Relaxed structures from a DFT study of these cases:
- W on Zn's site with added H near the interface of amorphous Al2O3 on amorphous InGaZn4O7
- W on Zn's site near the interface of amorphous Al2O3 on amorphous InGaZn4O7

They can include metastable forms and reference structures, such as a clean host or a free molecule. Learned potentials proposed many of the starting structures, and made any amorphous part.

A periodic cell (Al52Ga11HIn11O155WZn43, net moment 1 μB), relaxed in r2SCAN:
274
Lattice="11 0 0 0 11 0 0 0 25.5228" pbc="T T T"
Al 3.597 1.353 0.055
Zn 3.533 4.385 0.065
Zn 0.524 1.315 0.219
O 5.481 3.876 0.164
O 8.542 7.746 0.178
Al 10.667 4.559 0.353
Zn 2.193 6.984 0.437
Zn 10.489 7.89 0.449
Zn 5.064 8.638 0.405
Ga 6.622 0.499 0.523
O 6.993 9.732 0.59
In 7.547 5.801 0.687
O 3.188 8.854 0.815
Zn 8.587 2.312 1.436
O 5.985 7.192 1.433
O 2.955 5.583 1.45
O 3.886 1.882 1.714
O 10.381 1.535 1.815
O 6.828 1.377 2.123
O 7.705 3.983 2.057
O 10.83 4.445 2.139
O 0.858 7.57 2.052
In 7.714 8.435 2.137
In 5.647 3.191 2.278
Zn 4.431 6.504 2.38
Zn 1.332 5.654 2.624
O 8.682 6.579 2.565
Zn 2.316 8.868 2.671
Zn 10.67 10.875 2.786
O 9.507 9.327 2.965
O 1.628 10.662 3.011
Ga 2.998 0.935 3.06
Zn 0.299 2.748 3.164
O 4.826 4.858 3.325
Zn 10.445 7.622 3.466
In 8.919 4.782 3.637
O 3.764 7.875 3.634
O 6.922 9.581 3.659
Zn 6.285 0.6 3.826
O 4.378 10.954 3.783
O 2.098 2.378 3.884
O 5.373 2.483 4.42
Zn 5.192 9 4.408
O 1.901 5.41 4.492
Ga 8.62 10.001 4.619
O 10.149 3.315 4.704
In 3.406 3.822 4.701
O 0.933 8.33 4.739
O 10.245 0.146 4.774
Zn 5.694 5.788 4.792
O 9.917 6.31 5.048
Zn 2.584 7.231 5.088
O 7.51 5.022 5.24
Zn 0.995 10.273 5.17
O 7.625 0.45 5.336
O 6.322 7.413 5.531
Zn 4.283 0.625 5.642
Zn 9.353 1.626 5.793
In 0.339 4.764 5.832
Ga 8.098 6.856 5.861
O 8.867 8.67 5.883
O 2.433 0.275 6.109
O 4.634 4.723 6.109
In 6.384 3.302 6.158
O 4.969 9.78 6.204
In 10.764 7.9 6.487
Zn 1.352 1.705 6.63
O 1.909 3.548 6.759
O 3.222 7.699 6.856
Zn 6.552 10.837 6.854
O 5.316 1.506 7.087
O 8.149 2.514 7.074
Zn 5.247 8.086 7.13
O 0.767 9.511 7.257
Zn 2.839 9.638 7.304
O 10.667 1.514 7.5
O 0.593 6.198 7.474
O 8.663 6.819 7.692
Zn 4.648 5.129 8.003
O 6.211 4.034 8.264
Zn 2.355 6.743 8.274
Zn 9.667 2.964 8.376
O 6.745 9.774 8.44
Zn 10.899 10.789 8.377
O 5.588 6.808 8.531
Zn 4.065 1.217 8.563
Zn 6.938 2.252 8.635
Ga 1.984 3.696 8.638
Zn 7.275 5.648 8.75
Zn 10.296 5.772 8.934
In 8.289 8.524 8.891
O 3.833 10.295 8.881
O 3.132 5.026 9.223
O 2.568 2.115 9.342
O 8.812 4.569 9.261
O 0.364 3.961 9.452
O 9.394 10.149 9.64
O 5.662 1.383 9.868
Zn 5.653 10.314 9.935
O 1.071 10.592 9.919
O 8.536 2.11 9.962
O 2.562 7.564 9.979
Zn 5.577 7.465 10.344
O 10.54 7.082 10.371
O 7.576 7.252 10.403
In 2.843 9.563 10.603
Ga 8.789 0.524 10.795
Ga 8.484 3.748 10.926
In 1.399 1.35 10.951
Ga 1.2 7.179 11.134
Ga 5.516 2.543 11.241
Zn 3.564 5.241 11.199
Zn 10.72 9.709 11.161
O 4.861 9.082 11.288
O 6.726 3.938 11.357
Zn 0.449 4.419 11.361
O 7.285 10.724 11.585
Zn 9.004 7.042 11.694
O 10.321 0.684 11.788
O 2.85 0.208 11.948
O 9.613 4.846 11.868
O 5.027 6.329 11.853
H 6.686 0.373 12.021
O 1.226 8.769 12.028
O 4.153 3.491 12.068
O 1.796 5.697 12.138
O 0.841 2.798 12.319
O 9.458 8.83 12.593
O 5.344 1.311 12.715
Zn 6.548 5.435 12.651
O 8.403 2.235 12.966
Zn 4.774 7.936 12.973
Ga 10.214 2.079 13.218
Zn 7.824 9.609 13.16
Al 3.909 0.368 13.27
O 8.063 6.354 13.561
Zn 0.097 8.644 13.646
Zn 9.688 5.319 13.773
W 4.69 3.093 13.917
O 3.072 7.492 13.901
Al 2.066 6.015 14.014
O 6.427 8.468 14.105
Zn 1.671 2.689 14.18
O 0.221 6.721 14.157
O 3.396 1.685 14.324
Ga 7.086 2.082 14.287
O 2.936 4.371 14.281
O 5.824 4.628 14.283
O 4.208 9.96 14.348
O 0.31 1.215 14.38
O 10.469 3.733 14.433
O 7.217 10.83 14.653
O 1.29 9.619 14.868
Al 7.604 7.376 14.964
Al 2.881 8.855 14.989
Al 5.783 9.879 15.291
Al 0.408 -0.001 15.57
O 9.083 7.865 15.825
O 8.034 1.891 15.932
O 1.729 5.895 15.88
Al 0.167 6.759 15.98
O 9.755 10.414 15.976
Al 8.191 0.19 16.11
O 4.636 3.266 16.052
Al 10.817 3.864 16.132
Al 5.897 4.969 16.054
O 4.306 5.763 16.131
O 1.537 3.247 16.238
Al 2.98 4.475 16.167
O 6.789 6.52 16.232
O 5.339 0.219 16.577
O 10.102 5.49 16.581
O 3.191 8.379 16.639
O 6.336 8.97 16.714
O 7.415 4.255 16.904
Al 9.773 8.964 17
O 0.929 0.558 17.072
Al 4.881 1.843 17.112
O 0.367 8.185 17.064
O 9.945 2.993 17.31
Al 1.633 2.022 17.549
Al 8.032 2.659 17.552
Al 8.584 5.417 17.564
Al 3.564 6.495 17.551
Al 6.428 7.524 17.828
O 7.742 10.938 17.804
O 3.319 1.578 17.927
Al 1.931 8.655 17.873
O 3.062 4.719 17.967
Al 6.067 10.281 18.024
O 6.199 2.428 18.191
O 5.071 6.568 18.512
O 7.803 6.65 18.571
O 2.416 7.195 18.674
O 9.527 9.431 18.69
O 2.247 10.06 18.848
O 1.133 2.936 18.965
O 8.82 1.906 19.067
Al 10.232 3.098 19.133
O 9.134 4.579 19.109
O 5.954 8.848 19.104
Al 8.95 0.144 19.271
O 5.109 0.196 19.349
Al 3.343 0.389 19.267
Al 2.515 4.18 19.545
Al 5.762 3.106 19.744
O 3.962 3.095 20.121
O 6.47 4.702 20.081
O 1.118 5.304 20.084
O 0.744 8.428 20.15
Al 10.016 8.505 20.094
Al 8.177 5.642 20.181
Al 5.202 5.926 20.15
O 10.679 0.269 20.278
Al 2.008 6.965 20.377
Al 1.19 10.164 20.44
O 9.355 6.99 20.491
Al 5.029 8.64 20.604
O 7.765 10.813 20.582
O 3.564 5.569 20.655
O 2.453 0.438 20.805
Al 6.12 0.353 20.919
O 10.521 3.046 20.957
O 3.304 8.326 21.006
O 5.938 2.085 21.17
O 5.863 7.167 21.223
Al 0.552 4.384 21.45
Al 10.738 1.443 21.689
O 9.523 9.193 21.661
O 5.286 9.987 21.676
Al 4.28 2.624 21.867
O 2.17 3.77 22.036
O 8.353 5.561 22.043
O 1.82 6.639 22.165
Al 9.024 7.302 22.218
Al 8.409 10.486 22.253
O 0.95 10.072 22.37
O 9.228 1.137 22.54
Al 3.272 5.327 22.537
Al 2.349 0.321 22.606
O 3.973 1.137 22.771
O 4.71 4.088 22.813
Al 2.969 8.064 22.787
O 1.067 1.621 22.932
O 6.827 0.324 22.993
O 10.759 4.824 22.976
O 7.626 7.953 23.023
Al 5.97 7.221 23.121
O 4.206 6.818 23.175
O 10.435 7.5 23.292
O 7.532 3.381 23.397
Al 8.93 4.586 23.361
Al 10.618 9.314 23.401
Al 5.054 10.555 23.412
O 3.25 9.838 23.503
Al 7.885 1.666 23.565
Al 0.81 6.352 23.69
Al 1.638 3.255 23.781
O 8.962 9.953 23.915
Al 6.022 4.215 24.018
O 2.259 5.077 24.095
O 5.738 8.865 24.113
O 6.534 5.874 24.22
O 1.936 7.854 24.259
Al 7.695 8.894 24.58
O 3.032 2.733 24.734
Al 2.11 9.566 25.041
O 5.026 0.41 25.099
O 0.39 3.147 25.105
O 9.055 4.712 25.138
O 0.288 9.533 25.105
O 7.988 1.477 25.286
O 0.313 6.128 25.431
O 2.155 0.329 25.474

A periodic cell (Al52Ga11HIn11O155WZn43, charge +1, net moment 2 μB), relaxed in r2SCAN:
274
Lattice="11 0 0 0 11 0 0 0 25.5228" pbc="T T T"
Al 3.632 1.359 0.031
Zn 3.574 4.402 0.059
Zn 0.554 1.332 0.195
O 5.52 3.901 0.164
O 8.565 7.753 0.177
Al 10.686 4.575 0.355
Zn 2.236 6.985 0.398
Zn 5.093 8.645 0.386
Ga 6.644 0.501 0.527
Zn 10.513 7.9 0.451
O 7.01 9.732 0.584
In 7.562 5.813 0.673
O 3.214 8.859 0.789
Zn 8.601 2.317 1.417
O 2.978 5.603 1.438
O 5.998 7.203 1.431
O 3.947 1.869 1.691
O 10.402 1.552 1.798
O 7.731 3.989 2.045
O 6.865 1.367 2.126
O 10.836 4.461 2.143
O 0.872 7.598 2.082
In 7.727 8.444 2.131
In 5.684 3.195 2.269
Zn 4.447 6.519 2.38
Zn 1.342 5.677 2.578
O 8.679 6.587 2.56
Zn 2.359 8.895 2.613
Zn 10.644 10.884 2.732
Ga 3.034 0.956 3.025
O 9.521 9.33 2.968
O 1.639 10.682 2.981
Zn 0.3 2.756 3.161
O 4.818 4.861 3.306
Zn 10.463 7.644 3.49
In 8.906 4.797 3.629
O 3.773 7.909 3.618
O 6.944 9.604 3.653
O 2.124 2.403 3.8
O 4.366 10.97 3.818
Zn 6.286 0.643 3.861
O 5.466 2.512 4.365
O 1.908 5.456 4.45
Zn 5.251 8.966 4.401
Ga 8.633 10.011 4.62
O 10.14 3.336 4.693
In 3.384 3.827 4.672
O 10.255 0.165 4.752
Zn 5.718 5.727 4.778
O 0.906 8.399 4.826
O 9.907 6.337 5.034
Zn 2.566 7.279 5.043
Zn 1.039 10.358 4.992
O 7.531 5 5.268
O 7.661 0.457 5.355
O 6.315 7.37 5.503
Zn 4.221 0.46 5.698
In 0.319 4.806 5.737
Zn 9.379 1.608 5.86
Ga 8.087 6.845 5.888
O 8.848 8.668 5.894
O 4.631 4.667 6.087
O 2.349 0.168 6.169
In 6.394 3.251 6.169
O 5.078 9.734 6.204
In 10.737 7.95 6.54
O 1.791 3.543 6.604
O 3.184 7.714 6.821
Zn 6.625 10.801 6.877
O 5.345 1.452 6.989
Zn 1.418 1.62 6.955
O 8.152 2.507 7.14
Zn 5.201 8.04 7.098
O 0.505 6.143 7.429
Zn 2.683 9.573 7.392
O 10.607 1.45 7.562
O 8.623 6.788 7.731
O 0.72 9.309 7.693
Zn 4.629 5.13 7.962
Zn 2.237 6.807 8.222
O 6.153 3.999 8.288
Zn 4.141 1.189 8.463
Zn 9.65 2.89 8.518
Ga 1.925 3.822 8.457
O 5.568 6.793 8.501
O 6.82 9.825 8.522
Zn 10.889 10.796 8.555
Zn 6.955 2.27 8.713
O 2.465 2.073 8.785
Zn 7.237 5.592 8.832
Zn 10.18 5.697 8.902
O 3.755 10.305 8.88
In 8.28 8.464 9.005
O 3.043 5.126 9.06
O 0.352 3.941 9.401
O 8.724 4.468 9.404
O 9.393 10.079 9.773
O 5.604 1.361 9.859
O 2.443 7.623 9.925
Zn 5.575 10.252 9.931
O 8.493 2.044 10.09
O 1.006 10.943 10.15
O 10.437 7.045 10.285
Zn 5.457 7.391 10.325
O 7.474 7.159 10.438
In 2.722 9.598 10.597
Ga 8.608 0.404 10.827
In 1.925 1.707 10.824
Ga 5.212 2.608 11.123
Ga 8.347 3.649 11.144
Zn 3.413 5.181 11.13
Ga 1.077 7.206 11.063
O 4.749 8.999 11.236
O 3.514 3.223 11.255
Zn 0.321 4.418 11.336
Zn 10.749 9.923 11.363
O 6.525 3.869 11.464
O 7.063 10.662 11.603
Zn 8.961 6.951 11.693
O 4.893 6.243 11.848
O 2.986 0.239 11.884
O 9.518 4.897 11.889
H 6.509 0.356 12.015
O 1.167 8.776 12.009
O 1.68 5.722 12.07
O 9.764 0.363 12.246
O 0.668 2.693 12.155
Zn 6.455 5.473 12.66
O 9.405 8.641 12.658
O 5.267 1.481 12.76
Zn 4.752 7.936 12.934
O 8.447 2.531 12.999
Ga 10.213 1.957 13.168
Zn 7.909 9.67 13.156
Al 3.88 0.391 13.303
O 7.976 6.264 13.629
Zn 0.061 8.592 13.671
Zn 9.643 5.275 13.812
O 3.061 7.502 13.871
Al 2.035 6.026 13.973
Zn 1.62 2.811 14.08
O 6.437 8.508 14.092
W 4.906 2.897 14.174
O 2.839 4.392 14.226
O 0.233 6.689 14.183
O 3.366 1.723 14.319
O 5.85 4.5 14.32
O 0.377 1.25 14.367
Ga 7.269 2.035 14.352
O 10.581 3.762 14.428
O 4.222 9.99 14.351
O 7.263 10.888 14.648
O 1.3 9.619 14.831
Al 7.625 7.415 14.949
Al 2.89 8.854 14.973
Al 5.817 9.887 15.278
Al 0.444 0.013 15.547
O 9.114 7.862 15.826
O 1.802 5.97 15.919
O 8.166 1.878 15.972
Al 0.213 6.762 15.999
O 9.793 10.407 15.966
Al 8.235 0.166 16.149
O 4.602 3.167 16.085
Al 10.853 3.864 16.14
Al 2.943 4.49 16.121
Al 5.974 5.031 16.081
O 4.343 5.698 16.095
O 6.782 6.58 16.215
O 1.556 3.257 16.261
O 5.378 0.222 16.582
O 10.157 5.496 16.608
O 3.239 8.392 16.62
O 6.432 9.009 16.704
O 7.467 4.279 16.888
Al 9.816 8.961 17
O 0.96 0.555 17.058
O 0.411 8.199 17.063
Al 4.91 1.797 17.218
O 9.977 3.026 17.337
Al 3.574 6.476 17.506
Al 1.655 2.02 17.552
Al 8.091 2.677 17.581
Al 8.654 5.417 17.592
Al 6.459 7.54 17.816
O 7.773 10.962 17.834
O 3.089 4.71 17.939
Al 1.981 8.66 17.864
O 3.33 1.565 17.962
Al 6.11 10.286 18.03
O 6.247 2.466 18.204
O 5.101 6.552 18.462
O 7.832 6.654 18.555
O 2.46 7.197 18.66
O 9.559 9.437 18.687
O 2.279 10.055 18.858
O 1.164 2.929 18.978
O 8.867 1.913 19.088
O 9.153 4.578 19.136
O 5.945 8.848 19.083
Al 10.276 3.107 19.157
O 5.149 0.229 19.334
Al 8.995 0.151 19.289
Al 3.368 0.378 19.292
Al 2.543 4.184 19.521
Al 5.796 3.131 19.767
O 3.995 3.114 20.117
O 6.495 4.728 20.086
O 1.148 5.301 20.074
Al 5.22 5.947 20.121
Al 10.044 8.509 20.092
Al 8.192 5.654 20.192
O 0.77 8.422 20.154
O 10.711 0.269 20.287
Al 2.039 6.965 20.364
O 9.367 7.002 20.487
Al 1.219 10.156 20.451
O 3.59 5.585 20.642
Al 5.042 8.655 20.6
O 7.793 10.812 20.582
O 2.478 0.436 20.819
Al 6.157 0.373 20.928
O 10.559 3.053 20.975
O 3.32 8.339 21
O 5.96 2.103 21.183
O 5.883 7.183 21.205
Al 0.597 4.391 21.454
Al 10.768 1.446 21.699
O 9.556 9.198 21.663
O 5.295 10.011 21.658
Al 4.286 2.644 21.871
O 2.214 3.772 22.046
O 8.383 5.571 22.05
O 1.844 6.638 22.157
Al 9.05 7.312 22.217
Al 8.437 10.487 22.254
O 0.975 10.078 22.383
O 9.253 1.141 22.54
Al 3.303 5.343 22.532
Al 2.373 0.331 22.616
O 3.992 1.156 22.782
O 4.737 4.106 22.813
Al 2.987 8.076 22.775
O 1.091 1.63 22.949
O 6.85 0.33 22.977
O 10.798 4.83 22.98
O 7.648 7.968 23.01
Al 5.993 7.234 23.106
O 4.229 6.836 23.167
O 10.455 7.505 23.298
O 7.563 3.391 23.396
Al 8.966 4.59 23.358
Al 10.64 9.319 23.404
Al 5.079 10.564 23.402
O 3.277 9.848 23.498
Al 7.905 1.673 23.556
Al 0.832 6.36 23.684
Al 1.665 3.275 23.788
O 8.986 9.959 23.917
Al 6.054 4.231 24.009
O 2.289 5.097 24.097
O 5.763 8.877 24.098
O 6.555 5.893 24.213
O 1.949 7.871 24.242
Al 7.718 8.899 24.573
O 3.057 2.752 24.742
Al 2.131 9.579 25.024
O 5.058 0.411 25.088
O 0.417 3.167 25.112
O 9.079 4.729 25.135
O 0.309 9.544 25.114
O 8.005 1.478 25.277
O 0.345 6.144 25.441
O 2.184 0.339 25.468

A periodic cell (Al52Ga11HIn11O155WZn43, charge +1), relaxed in r2SCAN:
274
Lattice="11 0 0 0 11 0 0 0 25.5228" pbc="T T T"
Al 3.632 1.361 0.051
Zn 3.58 4.407 0.054
Zn 0.554 1.332 0.185
O 5.528 3.908 0.175
O 8.563 7.755 0.18
Al 10.69 4.58 0.355
Zn 2.254 6.976 0.375
Zn 10.518 7.908 0.427
Zn 5.095 8.647 0.382
Ga 6.65 0.508 0.529
O 7.014 9.739 0.585
In 7.562 5.82 0.665
O 3.216 8.854 0.792
Zn 8.604 2.327 1.42
O 2.982 5.607 1.441
O 6.003 7.203 1.438
O 3.949 1.876 1.712
O 10.407 1.565 1.808
O 6.868 1.374 2.134
O 7.739 3.999 2.058
O 10.837 4.472 2.147
O 0.866 7.607 2.082
In 7.728 8.453 2.124
In 5.687 3.202 2.273
Zn 4.447 6.528 2.382
Zn 1.341 5.698 2.569
O 8.689 6.605 2.577
Zn 2.352 8.9 2.605
Zn 10.651 10.893 2.737
Ga 3.028 0.957 3.039
O 9.516 9.349 2.957
O 1.635 10.683 3.005
Zn 0.299 2.769 3.16
O 4.815 4.869 3.311
Zn 10.446 7.651 3.479
In 8.903 4.812 3.641
O 3.769 7.916 3.619
O 6.933 9.607 3.643
O 2.122 2.414 3.806
O 4.359 10.981 3.839
Zn 6.269 0.65 3.869
O 5.474 2.528 4.368
O 1.91 5.464 4.443
Zn 5.255 8.957 4.411
Ga 8.618 10.018 4.603
O 10.142 3.351 4.696
In 3.381 3.834 4.668
O 10.241 0.172 4.753
Zn 5.702 5.721 4.797
O 0.878 8.382 4.822
O 9.907 6.315 5.041
Zn 2.558 7.3 5.042
Zn 1.007 10.334 5.026
O 7.524 5.008 5.278
O 7.649 0.454 5.358
O 6.289 7.365 5.518
Zn 4.204 0.432 5.729
In 0.327 4.814 5.728
O 8.838 8.65 5.839
Zn 9.359 1.596 5.878
Ga 8.06 6.851 5.897
O 4.609 4.661 6.095
O 2.332 0.158 6.17
In 6.381 3.242 6.187
O 5.1 9.735 6.202
In 10.702 7.926 6.536
O 1.77 3.549 6.598
O 3.163 7.748 6.818
Zn 6.625 10.812 6.902
O 5.324 1.45 6.993
Zn 1.41 1.616 6.951
Zn 5.191 8.073 7.137
O 8.13 2.491 7.154
O 0.493 6.138 7.419
Zn 2.628 9.583 7.445
O 10.593 1.466 7.551
O 0.649 9.359 7.615
O 8.636 6.831 7.729
Zn 4.624 5.127 7.98
Zn 2.243 6.787 8.2
O 6.165 4.024 8.265
Zn 4.146 1.202 8.5
Zn 9.637 2.887 8.53
Ga 1.927 3.809 8.465
O 5.552 6.795 8.505
O 6.805 9.782 8.518
Zn 10.855 10.816 8.559
O 2.432 2.045 8.734
Zn 6.943 2.314 8.773
Zn 7.235 5.611 8.86
Zn 10.174 5.692 8.918
O 3.756 10.307 8.886
O 3.024 5.135 9.043
In 8.298 8.471 9.062
O 0.34 3.95 9.381
O 8.715 4.468 9.402
O 9.38 10.112 9.779
O 5.595 1.378 9.883
O 2.389 7.668 9.869
Zn 5.597 10.272 9.955
O 8.504 2.045 10.089
O 1.015 10.921 10.116
O 10.398 7.096 10.243
Zn 5.446 7.376 10.338
O 7.465 7.14 10.434
In 2.739 9.593 10.623
In 1.917 1.679 10.806
Ga 8.627 0.432 10.888
Ga 1.05 7.22 11.026
O 3.469 3.187 11.096
Ga 5.174 2.579 11.228
Ga 8.359 3.639 11.175
Zn 3.408 5.125 11.206
O 4.758 8.992 11.238
Zn 0.331 4.415 11.335
Zn 10.761 9.925 11.362
O 6.529 3.846 11.469
O 7.084 10.656 11.613
Zn 8.944 6.937 11.714
O 2.939 0.224 11.922
O 9.532 4.921 11.873
O 4.883 6.227 11.853
H 6.499 0.326 12.047
O 1.659 5.745 12.03
O 1.162 8.767 12.004
O 0.711 2.708 12.139
O 9.838 0.384 12.248
O 9.403 8.649 12.625
O 5.306 1.348 12.736
Zn 6.415 5.42 12.705
O 8.524 2.529 12.924
Zn 4.745 7.918 12.955
Ga 10.288 1.991 13.181
Zn 7.881 9.615 13.168
Al 3.885 0.374 13.315
O 7.972 6.268 13.611
Zn 0.048 8.591 13.669
Zn 9.631 5.267 13.817
O 3.036 7.506 13.853
Al 2.008 6.037 13.973
Zn 1.727 2.782 14.088
O 6.415 8.47 14.096
W 5.04 2.845 14.163
O 2.801 4.429 14.192
O 0.209 6.684 14.178
O 3.447 1.719 14.337
Ga 7.355 2.044 14.302
O 0.455 1.252 14.358
O 10.544 3.734 14.417
O 5.946 4.458 14.382
O 4.216 9.96 14.35
O 7.281 10.832 14.652
O 1.288 9.604 14.832
Al 7.606 7.384 14.965
Al 2.88 8.844 14.973
Al 5.808 9.877 15.282
Al 0.462 0.017 15.546
O 9.093 7.879 15.818
O 8.227 1.86 15.938
O 1.795 5.986 15.918
Al 0.206 6.756 16.001
O 9.814 10.409 15.966
Al 8.246 0.15 16.131
O 4.561 3.276 16.106
Al 10.856 3.858 16.122
Al 2.982 4.499 16.086
Al 5.935 4.989 16.125
O 4.343 5.768 16.065
O 1.563 3.272 16.243
O 6.815 6.527 16.247
O 5.369 0.21 16.576
O 10.134 5.49 16.58
O 3.223 8.399 16.622
O 6.401 8.981 16.704
O 7.46 4.245 16.924
Al 9.811 8.962 16.996
O 0.972 0.567 17.055
Al 4.899 1.83 17.123
O 0.396 8.189 17.072
O 9.991 3.024 17.333
Al 1.669 2.038 17.532
Al 3.565 6.498 17.489
Al 8.099 2.648 17.557
Al 8.638 5.406 17.586
Al 6.462 7.526 17.823
O 7.772 10.95 17.817
O 3.344 1.573 17.938
O 3.09 4.738 17.922
Al 1.968 8.663 17.864
Al 6.098 10.28 18.019
O 6.237 2.422 18.176
O 5.096 6.55 18.462
O 7.835 6.646 18.573
O 2.464 7.21 18.666
O 9.559 9.437 18.689
O 2.268 10.062 18.852
O 1.177 2.937 18.968
O 8.871 1.909 19.076
Al 10.282 3.109 19.145
O 9.178 4.586 19.137
O 5.968 8.843 19.091
Al 8.992 0.148 19.279
O 5.136 0.196 19.342
Al 3.366 0.388 19.266
Al 2.546 4.193 19.491
Al 5.793 3.115 19.73
O 3.994 3.123 20.107
O 6.497 4.712 20.076
O 1.159 5.303 20.077
Al 5.225 5.938 20.116
Al 10.047 8.511 20.094
Al 8.202 5.651 20.187
O 0.773 8.425 20.162
O 10.712 0.268 20.289
Al 2.046 6.968 20.365
Al 1.223 10.162 20.44
O 9.376 7.003 20.497
Al 5.051 8.655 20.599
O 7.794 10.819 20.584
O 3.595 5.591 20.651
O 2.482 0.446 20.807
Al 6.146 0.364 20.902
O 10.57 3.048 20.97
O 3.327 8.348 21.006
O 5.958 2.095 21.161
O 5.882 7.175 21.209
Al 0.605 4.386 21.448
Al 10.774 1.444 21.697
O 9.558 9.202 21.669
O 5.314 10.003 21.671
Al 4.298 2.647 21.854
O 2.216 3.774 22.06
O 8.382 5.57 22.053
O 1.847 6.644 22.161
Al 9.051 7.312 22.219
Al 8.436 10.495 22.253
O 0.984 10.081 22.38
O 9.26 1.145 22.547
Al 3.307 5.345 22.53
Al 2.383 0.336 22.6
O 3.999 1.163 22.778
O 4.74 4.102 22.819
Al 2.99 8.084 22.774
O 6.856 0.335 23
O 1.096 1.626 22.959
O 10.803 4.831 22.98
O 7.649 7.964 23.015
Al 5.993 7.235 23.102
O 4.228 6.841 23.178
O 10.454 7.509 23.307
O 7.568 3.391 23.405
Al 8.972 4.59 23.355
Al 10.642 9.327 23.392
Al 5.088 10.577 23.402
O 3.28 9.861 23.508
Al 7.914 1.674 23.563
Al 0.832 6.362 23.678
Al 1.671 3.274 23.79
O 8.987 9.962 23.919
Al 6.057 4.23 24.009
O 2.297 5.103 24.107
O 5.768 8.88 24.105
O 6.552 5.894 24.22
O 1.948 7.882 24.242
Al 7.716 8.905 24.569
O 3.054 2.75 24.761
Al 2.134 9.587 25.025
O 5.059 0.421 25.099
O 0.417 3.169 25.116
O 9.082 4.733 25.139
O 0.311 9.558 25.109
O 8.017 1.485 25.288
O 0.351 6.148 25.442
O 2.187 0.336 25.516
